Crystal & System & Functional & Remark & O effective coordination number & Mean bond length around O [Å] \\
\hline
Hf₀.₅Zr₀.₅O₂ in the tetragonal P42/nmc structure with Zn replacing 3.12% of the cations, charge-balanced by vacancies on 1.56% of the O sites & epitaxial constraint: polar phase (001), biaxial strain -2%, orientation of lowest energy for this phase, 1 SQS, Zr₁₆Hf₁₅ZnO₆₃ & r2SCAN+rVV10 & - & 3.3 & 2.131 \\
polar o-Hf₀.₅Zr₀.₅O₂ with 3.12% of the cations replaced by Ca and 1.56% of the O sites left vacant as compensation & epitaxial constraint: polar phase (111), biaxial strain +1%, orientation of lowest energy for this phase, 1 SQS, Zr₁₆Hf₁₅CaO₆₃ & r2SCAN+rVV10 & - & 3.4 & 2.143 \\
tetragonal (P42/nmc) Hf0.5Zr0.5O2 with Y on 18.8% of the cation sites and compensating vacancies on 4.69% of the O sites & stress-free, one quasi-random Hf13Zr13Y6O61 cell & r2SCAN+rVV10 & the tetragonal cell is distorted, and is tetragonal only on average; nearer to cubic than to tetragonal & 3.5 & 2.169 \\
polar orthorhombic (Pca21) Hf₀.₅Zr₀.₅O₂ with Ce on 6.25% of the cation sites & (111) film, biaxial strain ε = -3%, one quasi-random cation arrangement in a Hf₁₅Zr₁₅Ce₂O₆₄ cell & r2SCAN+rVV10 & - & 3.4 & 2.123 \\
antipolar orthorhombic (Pbca) HfO2 with Lu on 12.5% of the cation sites and Nb on 12.5% of the cation sites & stress-free, one quasi-random Hf24Lu4Nb4O64 cell & r2SCAN+rVV10 & - & 3.4 & 2.126 \\
Hf₀.₅Zr₀.₅O₂ in the tetragonal P42/nmc structure with Zn replacing 3.12% of the cations, charge-balanced by vacancies on 1.56% of the O sites & zero pressure, one Zr₁₆Hf₁₅ZnO₆₃ SQS & r2SCAN+rVV10 & - & 3.3 & 2.138 \\
Hf₀.₅Zr₀.₅O₂ in the tetragonal P42/nmc structure with Tm replacing 18.8% of the cations, charge-balanced by vacancies on 4.69% of the O sites & zero pressure, one Hf₁₃Zr₁₃Tm₆O₆₁ SQS & r2SCAN+rVV10 & nearer to cubic than to tetragonal & 3.6 & 2.173 \\
polar orthorhombic (Pca21) Hf0.5Zr0.5O2 with Mg on 3.12% of the cation sites and compensating vacancies on 1.56% of the O sites & (111) film at -1% biaxial strain, one quasi-random Zr16Hf15MgO63 cell & r2SCAN+rVV10 & - & 3.4 & 2.128 \\